Calculated properties

monoclinic HfO2 in P2_1/c, Li-Al pair (Li_i–Al_Hf), charge +1, spin 1/2, about C1 symmetry, nucleus: Al with 5 O at 1.82 to 1.95 Å and 1 Li at 2.41 Å, part of the defect, 1.9 Å from the atom with the most spin / HSE06 / quadrupole coupling eQVzz/h of ²⁷Al 4.65 MHz / field-gradient asymmetry η 0.60 / net spin on the atom (in its Voronoi cell) -0.005 electrons / net s spin on the atom (in its PAW sphere) -0.001 electrons / net p spin on the atom (in its PAW sphere) -0.003 electrons / net d spin on the atom (in its PAW sphere) -0.001 electrons
the sublimation 1/2 Fe2(hmds)2(NHtBu)2(s) → FeC10H28N2Si2(g), molecular crystal, space group P21/c, 2 formula units per primitive cell, an ordered model of a disordered crystal / rev-vdW-DF2 (remark: this method missed its lab check on differences between like compounds; the crystal's bond lengths may be wrong, to judge by measurements; this functional's sublimation energies depend on the pseudopotentials) / static sublimation energy (no vibrations) 199.6 kJ/mol / sublimation enthalpy at 298 K (estimated as the static energy minus 2RT) 194.7 kJ/mol